First-principles data

Within DFT (r2SCAN), ZrNiGe half-Heusler is found to have a position of the strongest Raman peak of 249 1/cm, a percentage of the total Raman spectral area in the strongest line of 89, an absolute Raman scattering efficiency of the strongest line of 3900 ×10⁻⁹ per cm per sr, a combined scattering efficiency of all Raman-active modes of 4400 ×10⁻⁹ per cm per sr and a directionally averaged high-frequency permittivity of 18.42.